Calculated properties

Crystal, Space group, System, Theory, Calculated band gap Eg [eV]
Li2 Nb1 O6 Ta1, "R3̄, No. 148", (0001) in-plane biaxial strain of +1.6%, HSE06@PBE, 4.77
Cr1 O4 Ti1, "Pmn2₁, No. 31", -, r²SCAN, 0.00
LuAgV4O12, P-1, +1% biaxial strain in the (001) plane, PBE0, 3.54
WMo3N4, P2/m, +2.4% biaxial strain in the (010) plane, LDA, 0.00